First-principles data

With DFT (r2SCAN), we obtain for TlPbTe2Cl2 (P4mm) (wavelength: 1550, thickness: 10) a polarization contrast in reflectance at 1550 nm of 73 points.
Calculations on BaCd4As3 (R-3m) (wavelength: 1550, thickness: 10) with DFT (r2SCAN) yield a polarization contrast in reflectance at 1550 nm of 42 points.